Calculated properties

formula, space group, case, method, remark, result, experimental value
LaMnGa₂, P4/mmm, +2.4% biaxial (001) strain at constant perpendicular cell length, DFT (PBEsol), -, average nearest-neighbour interatomic distance 2.814 Å; min. Mn–1NN distance 2.722 Å; maximum first-shell bond length around manganese 2.722 Å, -
GaVAs2I2, Cm, on the lattice of AlVAs2I2, PBE+D3(BJ), -, average nearest-neighbour interatomic distance 2.573 Å; avg. 1NN shell distance (Ga site) 2.504 Å, -
fcc Fe, -, -, DFT (PBE), not the ground state, average nearest-neighbour interatomic distance 2.460 Å; lattice parameter a 3.480 Å; Fe-site bond length averaged over the 12 nearest neighbours 2.460 Å, "a = 3.65 Å (fcc, phase stable above 912 C)"
Pt₄SiGe₃, R3, using the Ni₄SiGe₃ cell parameters, DFT (PBE), -, average nearest-neighbour interatomic distance 2.421 Å; Pt-site bond length averaged over the 13 nearest neighbours 2.704 Å, -
HfNbO₄, P-4m2, "uniaxial [100] strain of -4.5%, laterally clamped", DFT (PBEsol), -, average nearest-neighbour interatomic distance 2.039 Å; min. O–1NN distance 2.021 Å; maximum first-shell bond length around oxygen 2.593 Å, -
WMoO₄, P-42₁m, using the WHfO₄ cell parameters, DFT (PBE), -, average nearest-neighbour interatomic distance 2.019 Å; Mo-site bond length averaged over the 6 nearest neighbours 2.127 Å, -
InSe, -, "2D sheet, uniaxial strain of +0.8% in the sheet plane, transverse to the shortest primitive vector", DFT (PBE), -, average nearest-neighbour interatomic distance 2.685 Å; thickness between the outermost atoms 5.363 Å; min. Se–1NN distance 2.685 Å; maximum first-shell bond length around selenium 2.689 Å; resulting in-plane strain in the transverse direction -0.210 %, -
Sr₃ZrTi₂O₉, P4/mmm, +2.4% biaxial (001) strain at constant perpendicular cell length, DFT (PBE), -, average nearest-neighbour interatomic distance 2.170 Å; min. O–1NN distance 1.923 Å; maximum first-shell bond length around oxygen 2.131 Å, -
SrPbTi₂O₆, Pmm2, +2.4% biaxial (100) strain at constant perpendicular cell length, DFT (PBEsol), -, average nearest-neighbour interatomic distance 2.024 Å; min. Pb–1NN distance 2.473 Å; maximum first-shell bond length around lead 2.535 Å, -
HfSi₂N₄, P2₁/m, using the GeSi₂N₄ cell parameters, DFT (PBEsol), -, average nearest-neighbour interatomic distance 1.746 Å; Hf-site bond length averaged over the 4 nearest neighbours 1.989 Å, -
WCr3O12, Pm, on the lattice of WMo3O12, rVV10, doubtful, average nearest-neighbour interatomic distance 1.710 Å; Cr-site bond length averaged over the 5 nearest neighbours 1.849 Å, -
Pb₃ZrTi₂O₉, Pm, "uniaxial [010] strain of -1.5%, laterally clamped", DFT (PBEsol), -, average nearest-neighbour interatomic distance 2.014 Å; min. Zr–1NN distance 1.962 Å; maximum first-shell bond length around zirconium 2.109 Å, -
GaSb, -, +2.4% biaxial (110) strain at constant perpendicular cell length, DFT (LDA), -, average nearest-neighbour interatomic distance 2.655 Å; min. Sb–1NN distance 2.655 Å; maximum first-shell bond length around antimony 2.674 Å, -
HfSiO4, I41/amd, +3.38% shear strain between [100] and [001], DFT (PBE), -, average nearest-neighbour interatomic distance 1.717 Å; min. Si–1NN distance 1.631 Å; maximum first-shell bond length around silicon 1.646 Å, -
MoCo9, P-6m2, "+1.6% biaxial strain in the (0001) plane, other dimensions held", DFT (PBEsol), -, average nearest-neighbour interatomic distance 2.458 Å; min. Co–1NN distance 2.445 Å; maximum first-shell bond length around cobalt 2.629 Å, -
WMo3N4, Fmm2, "+1.6% uniaxial strain along [010], other dimensions held", DFT (PBEsol), -, average nearest-neighbour interatomic distance 2.162 Å; min. Mo–1NN distance 2.161 Å; maximum first-shell bond length around molybdenum 2.212 Å, -
GeSb₂S₄, -, 2D sheet, DFT (PBEsol), -, average nearest-neighbour interatomic distance 2.631 Å; thickness between the outermost atoms 9.810 Å; lattice parameter a 3.806 Å; avg. 1NN shell distance (S site) 2.749 Å, -
GaAl₂InO₆, R3, [1-100]–[0001] shear strain: +0.75%, DFT (r2SCAN), -, average nearest-neighbour interatomic distance 1.919 Å; min. Al–1NN distance 1.882 Å; maximum first-shell bond length around aluminum 2.012 Å, -
Pb2TiSnO6, Fm-3m, "+2% uniaxial strain along [110], other dimensions held", DFT (PBEsol), -, average nearest-neighbour interatomic distance 2.117 Å; min. O–1NN distance 1.947 Å; maximum first-shell bond length around oxygen 2.068 Å, -
TiMoS₃, P2₁/m, -2.25% biaxial (001) strain at constant perpendicular cell length, DFT (r2SCAN), -, average nearest-neighbour interatomic distance 2.376 Å; min. Mo–1NN distance 2.336 Å; maximum first-shell bond length around molybdenum 2.769 Å, -
InGaTe₂, I222, +2% biaxial (100) strain at constant perpendicular cell length, DFT (PBE), -, average nearest-neighbour interatomic distance 2.912 Å; min. In–1NN distance 2.846 Å; maximum first-shell bond length around indium 3.646 Å, -
Sn₂TeSe, P4/mmm, using the Pb₂TeSe cell parameters, rev-vdW-DF2, -, average nearest-neighbour interatomic distance 3.178 Å; Sn-site bond length averaged over the 6 nearest neighbours 3.178 Å, -
GeSiO4, P21, on the lattice of SnSiO4, DFT (PBE), -, average nearest-neighbour interatomic distance 1.674 Å; Ge-site bond length averaged over the 4 nearest neighbours 1.763 Å, -
SnSeTe, -, "sheet, on the lattice of ZrSeTe", DFT (PBEsol), -, average nearest-neighbour interatomic distance 2.775 Å; thickness between the outermost atoms 3.476 Å; Sn-site bond length averaged over the 6 nearest neighbours 2.807 Å, -